First-principles data

Task: estimate the rev-vdW-DF2 result for Ru(dmbd)(CO)3 adsorbed on Al-terminated RuAl(100) precovered with 16.1 H per nm² (1.61 nm² cell, dmbd: 2,3-dimethylbutadiene).
Answer: shortest Ru-Al distance (adsorbate Ru, surface Al) 2.84 Å, shortest C-Al distance (adsorbate C, surface Al) 2.05 Å, shortest O-Al distance (adsorbate O, surface Al) 1.96 Å, r_max(Ru–C), adsorbate-internal bonds 2.51 Å, longest carbon-carbon bond length in the adsorbate 1.52 Å and r_max(C–O), adsorbate-internal bonds 1.21 Å